ordered Mg$_{0.8}$Cd$_{0.2}$O [C2/m] by r²SCAN -> formation energy -2.6 eV/atom
InAcGe [Imma] by r²SCAN -> formation energy -0.7 eV/atom
TlCdAsS3 [Cmce] by r2SCAN+rVV10 -> formation energy -0.5 eV/atom
O'-form P$_2$O$_5$ by r²SCAN -> formation energy -2.1 eV/atom; vs observed: P4O10 (hexagonal, R3c): formation enthalpy -3010 kJ/mol, or -2.228 eV/atom (298 K)
BeGa2I4 [P21/c] by r2SCAN+rVV10 -> formation energy -0.4 eV/atom
TlAs$_4$O$_6$Br [P6/mmm] by optB86b-vdW -> formation energy -1.2 eV/atom
CoFe$_2$Ge [F-43m] by r²SCAN -> formation energy -0.1 eV/atom
Ca$_2$K$_2$Si$_2$O$_7$ [P-31m] by r²SCAN -> formation energy -3.0 eV/atom
PbTl$_2$Pd$_2$Mg [R3m] by r²SCAN -> formation energy -0.2 eV/atom
α-quartz-type GaAsO4 [P3121] by r²SCAN -> formation energy -1.6 eV/atom; vs observed: formation enthalpy -240.6 kcal/mol (298 K)
NaCl-type RbI by r2SCAN+rVV10 -> formation energy -1.7 eV/atom; vs observed: formation enthalpy -333.9 kJ/mol (B1, 298.15 K)
TbRu2Si2 [I4/mmm] by r²SCAN -> formation energy -1.0 eV/atom
Ni$_3$Sc$_2$TbSb$_3$ [I-4m2] by r²SCAN -> formation energy -1.0 eV/atom
SrCoN [P42/mmc] by r2SCAN+rVV10 -> formation energy -0.6 eV/atom
Sc$_8$LiK$_7$Cl$_{16}$F$_{16}$ [Fmm2], without spin polarization by r²SCAN -> formation energy -3.2 eV/atom
ZnPdP [Pnma] by r²SCAN -> formation energy -0.2 eV/atom